Hf2ZrC3 in Immm, N substituting for C (site 2 of 2), 1 in 15 by PBE => cell length a 3.297 Å, b-axis length 4.660 Å, unit-cell edge length c 9.889 Å, average bond length at the dopant site (6 nearest neighbors) 2.336 Å, change in cell volume per atom -0.427 %
InGa2P3 in Cm by PBEsol => cell length a 14.61 Å, b-axis length 3.931 Å, unit-cell edge length c 9.447 Å, ∠(a, c) of the conventional cell 105.8 deg
ZnSiPAs in Cc, substitutional Ge on the Si site (Ge_Si), sublattice concentration 1/8 by PBEsol => cell length a 7.755 Å, b-axis length 7.763 Å, unit-cell edge length c 6.580 Å, average bond length at the dopant site (4 nearest neighbors) 2.379 Å, change in cell volume per atom 0.618 %
Sb4S3Te3, substitutional Bi on the Te site (Bi_Te) (site 1 of 3) in a sheet, sublattice concentration 1/6 by PBEsol => cell length a 3.952 Å, b-axis length 6.845 Å, separation of the outermost nuclei along the surface normal 7.914 Å, average bond length at the dopant site (6 nearest neighbors) 3.195 Å, change in the in-plane area per atom -4.044 %